First-principles data

Compound  System  Method  Remark  Result
Ru(0001), with a quarter layer of O in hcp hollows (2×2)  C atom (bonded to 3 H and C; 4.5 Å above the adsorbate-free surface's top heavy atom) of intact adsorbed acetylacetone (enol), coverage 0.99 per nm²  RPBE ΔSCF on r2SCAN+rVV10 geometries  its lab check passed, but had no case like this; the hole is probably overscreened in this small cell; a charge-transfer final state, so the main line may lie higher  C 1s binding energy (referenced to the Fermi level, calibrated to one measured line) 285.96 eV
HfO<sub>2</sub>(-111) (monoclinic, hydroxylated, 2.3 terminal OH nm⁻² + 2.3 bridging OH nm⁻²)  C atom (in C6H16HfN2; bonded to 3 H and C; C-C 1.52 Å) of the adsorbed product of the step O-H* + O-Hf(NEtMe)3* → (O)2Hf(NEtMe)2* + HNEtMe (earlier: Hf(NEtMe)4 binds at O-H and loses NEtMe as HNEtMe), coverage 0.76 × 10¹⁴ cm⁻²  r2SCAN ΔSCF on r2SCAN+rVV10 geometries  its lab check passed, but had no case like this; the product may have lower forms  C 1s binding energy (referenced to the vacuum level of the adsorbate-free surface, calibrated to one measured line) 289.97 eV
OH-covered 4H-SiC (0001) face (one OH per topmost silicon atom)  C atom (in C3H9Si; bonded to 3 H and Si; one of 3 alike) of the adsorbed product of the step O-H* + SiMe3(NMe2) → O-SiMe3* + HNMe2, coverage 1.02 × 10¹⁴ cm⁻²  PBEsol ΔSCF on r2SCAN+rVV10 geometries  its lab check passed, but had no case like this; an idealized termination; the product may have lower forms  C 1s binding energy (referenced to the vacuum level of the adsorbate-free surface, calibrated to one measured line) 288.96 eV; ΔBE(C 1s) vs. the substrate peak 1.09 eV
β-Si<sub>3</sub>N<sub>4</sub>(0001) termination carrying 6.0 NH<sub>2</sub> + 6.0 NH per nm²  C atom (bonded to 3 H and B; one of 3 alike) of intact adsorbed BMe3, coverage 0.67 × 10¹⁴ cm⁻²  HSE06 ΔSCF on r2SCAN+rVV10 geometries  its lab check passed, but had no case like this  C 1s binding energy (referenced to the vacuum level of the adsorbate-free surface, calibrated to one measured line) 287.04 eV